PBEsol predicts that the (001) surface of W2Mo (space group Fmmm) (6.7 Å film) has a surface energy of 3.6 J/m^2.

PBEsol gives the (010) surface of SnGeO4 (space group Cmmm) (13.1 Å film) a surface energy of 1.1 J/m^2.

WC predicts that the (110) facet of chalcopyrite BeSiAs$_2$ (7.5-Å-thick slab) (remark: doubtful: it includes the strain energy of another functional's geometry) has a surface energy of 1.0 J/m^2.

LDA predicts that the (0001) surface of hcp Ge (space group P63/mmc) (12.5 Å film) has a surface energy of 0.7 J/m^2. Measurements on Ge (Fd-3m) find a surface energy of 1.06 J/m² ({111} implied).

PBE gives the (001) facet of monoclinic gallium(III) oxide (17.1-Å-thick slab) a surface energy of 1.0 J/m^2.

PBEsol predicts that the (010) surface of FeCoNi (space group Imm2) (7.0 Å film) has a surface energy of 2.8 J/m^2.

PBEsol+D3(BJ) gives the (100) facet of Ga$_2$AlAs$_3$ (space group Imm2) (10.2-Å-thick slab) (remark: doubtful: it includes the strain energy of another functional's geometry) a surface energy of 1.0 J/m^2.

PET-OMat-S (machine-learned potential) predicts that the (11-20) surface of rhombohedral Bi (space group R-3m) (6.8 Å film) has a surface energy of 0.5 J/m^2. When Bi (phase not stated) is measured, the mean surface energy is 0.55 J/m² (523 K).

PBE predicts that the (010) surface of FeAsS (space group P21/c) (8.4 Å film) (remark: doubtful: it includes the strain energy of another functional's geometry) has a surface energy of 1.2 J/m^2.

LDA predicts that the (11-20) surface of BaSrCuO2Br (space group R3m) (8.2 Å film) has a surface energy of 0.6 J/m^2.

PET-OMat-S (machine-learned potential) gives the (110) facet of Ru$_2$IrNi$_2$Al$_5$ (space group P4mm) (4.2-Å-thick slab) a surface energy of 2.0 J/m^2.

PBEsol gives the (11$\bar{2}$0) facet of ZnGePAs (space group R3m) (7.8-Å-thick slab) a surface energy of 0.7 J/m^2.

r2SCAN+rVV10 predicts that the (100) facet of LiFeP (space group P4/nmm) (5.5-Å-thick slab) (remark: doubtful: it includes the strain energy of another functional's geometry) has a surface energy of 1.9 J/m^2.

PBE predicts that the (11$\bar{2}$0) facet of MgCdTe$_2$ (space group R3m) (7.0-Å-thick slab) has a surface energy of 0.3 J/m^2.

BLYP gives the (11$\bar{2}$0) facet of Co$_2$AsI (space group P$\bar{6}$m2) (7.2-Å-thick slab) (remark: doubtful: it includes the strain energy of another functional's geometry) a surface energy of 0.0 J/m^2.

PBEsol gives the (10$\bar{1}$0) facet of Al$_5$GaN$_6$ (space group P31m) (4.7-Å-thick slab) a surface energy of 2.5 J/m^2.